Computed values

rev-vdW-DF2 run on elementary step RhCl(CO)2* → Rh(CO)2* + Cl* on the Rh-precovered (20.2 per nm²) Si-terminated RhSi(011) surface of MnP type, axes b < a < c, periodic surface cell of 1.58 square nanometres (remark: the surface itself rearranges) finished: Rh–Cl distance in the transition state, breaking bond = 3.19 Å, magnitude of the imaginary vibrational wavenumber at the saddle point, slab kept rigid = 9 1/cm, transition-state net Bader charge of the adsorbate = -1.00 e, zero-point energy correction to the forward activation energy = -0.01 eV